Computed values

According to r2SCAN, RhSbP in P21/c has an electron band mass of 0.69 mₑ.